Computed values

YNi2Ge2 in No. 139 by DFT-PBE -> wavenumber of the lowest-lying optical phonon at the Brillouin zone centre (negative if imaginary) 66.73 1/cm